AlMe2(OiPr) adsorbed on Si(110), with one H on each top Si atom, 0.80 intact molecules per nm² by ωB97M-V//r²SCAN+rVV10 (remark: not checked against measurements; counts from the monomer, though the vapour can be largely dimers) => ΔE_ads (negative means binding) -0.62 eV
PH3 adsorbed on fluorinated β-Ga2O3(010), with 2.9 terminal F and 8.7 bridging F per nm², coverage 0.73 per nm², intact by rev-vdW-DF2//r²SCAN+rVV10 (remark: not checked against measurements; the surface is metastable, as it has a lower form; a bond of the surface opens) => ΔE_ads (negative means binding) -1.30 eV
Ti(OiPr)4 adsorbed on Ge(100)-(2×1), with one H on each dimer atom, 0.39 intact molecules per nm² by RPBE-D3//r²SCAN+rVV10 (remark: not checked against measurements) => ΔE_ads (negative means binding) -0.73 eV
W(NtBu)2(NMe2)2 adsorbed on α-cristobalite SiO2(101) with 4.9 Si-CH3 per nm², 0.61 intact molecules per nm² by ωB97M-V//r²SCAN+rVV10 (remark: not checked against measurements) => ΔE_ads (negative means binding) -0.71 eV
hydroxylated α-Al₂O₃(0001) (15.3 bridging OH per nm²) with adsorbed NF₃, 0.73 intact molecules per nm² by r²SCAN+rVV10 (remark: not checked against measurements) => ΔE_ads (negative means binding) -0.25 eV
NbCl₅ on beta-Si₃N₄ (0001) having 6.0 NH₂/nm² plus 6.0 NH/nm², 0.67 intact molecules per nm² by rev-vdW-DF2//r²SCAN+rVV10 (remark: not checked against measurements) => ΔE_ads (negative means binding) -1.25 eV
OCH₃ adsorbed on the clean Cu(111) surface, 1.14 intact molecules per nm² by r²SCAN+rVV10 (remark: this method missed its lab check) => ΔE_ads (negative means binding) -2.71 eV
WF₆ on the TiN(111) surface passivated by a complete layer of NH where the next N layer would be, 1.08 intact molecules per nm² by r²SCAN+rVV10 (remark: not checked against measurements; an idealized termination) => ΔE_ads (negative means binding) -1.23 eV